Calculated properties

PBEsol, Reuss's bound at 300 K run on NbB2 [P63/mmc] finished: bulk modulus in the Reuss approximation at 300 K calculated with the PBEsol functional = 226 GPa
r2SCAN+D4, averaged at 300 K run on CdGa2Se4 [R-3m] finished: avg. mh* = 1.45 m_e
r2SCAN+rVV10 run on CaY2Te3 [P63/mmc] finished: energy width of the hyperbolic regime = 0.00 eV, CIELAB chroma C*ab = 15, lightness L* = 45, a* = 13, colour coordinate b* = -8, lowest plasma energy Ep over electric-field directions = 2.93 eV
HSE06 run on NaCa2Sb [R-3m] finished: magnetization M = 0.00 μB/atom
r²SCAN run on Mg4Rh3P [Im-3m] finished: formation enthalpy = -0.41 eV per atom
GGA-PBE run on LiScZrRu [F-43m] finished: formation enthalpy = -0.33 eV per atom
r²SCAN run on Sr3Y3Cu4Si2 [P3m1] finished: volume per atom = 27.3 Å^3/atom
r²SCAN run on YMgPdSn [F-43m] finished: flat-surface solar absorptance = 47 %, quasi-static Q_LSPR (−ε1/ε2) at 633 nm = 0.00, spectral reflectance at 633 nm = 55 %, T_vis (daylight, 10 nm thick film) = 24 %, ΔR between polarizations at 633 nm = 0 points, mean interband contribution to Im ε between 800 and 2500 nm = 10.3